hexagonal-diamond Ge, (0001)-oriented surface, 16.7 Å thick hydrogen-passivated film by rSCAN → CBM depth below vacuum 4.31 eV
B2NP (space group P3m1, #156), (11-20)-oriented surface, 4.3 Å thick by HSE06@PBE → CBM depth below vacuum 4.88 eV
SnKCsCl6 (space group F-43m, #216), (110)-oriented surface, 14.9 Å thick by GGA-PBE → CBM depth below vacuum 4.55 eV
GeSiCSn (space group P3m1, #156), (11-20)-oriented surface, 7.4 Å thick by PBE+D3 → CBM depth below vacuum 4.19 eV
MgSiO3 (space group C2/m, #12), (100)-oriented surface, 18.8 Å thick by revPBE → CBM depth below vacuum 3.06 eV
BiSbTe3, neutral Bi antisite on the Sb site in a sheet, 20-atom host supercell by PBE+D3(BJ) → CBM depth below vacuum 4.13 eV
AlGa2InP4 (space group Cm, #8), (010)-oriented surface, 4.0 Å thick by PBE+D3(BJ) → CBM depth below vacuum 3.68 eV
HfSnS4 (space group C2/m), sheet, 2 layers by DFT-LDA → CBM depth below vacuum 6.52 eV
MgS2 (space group R-3m, #166), (11-20)-oriented surface, 9.8 Å thick by r²SCAN → CBM depth below vacuum 3.73 eV
Mg4S2SeTe (space group P3m1, #156), (11-20)-oriented surface, 6.3 Å thick by HSE → CBM depth below vacuum 2.83 eV
WMoSe4 (space group Pmma), sheet, 2 layers by r2SCAN+rVV10 → CBM depth below vacuum 3.99 eV
4H-GaSe, freestanding sheet, thickness 1 layer by DFT-LDA → CBM depth below vacuum 4.11 eV; vs measured: GaSe (phase not stated): electron affinity 3.35 eV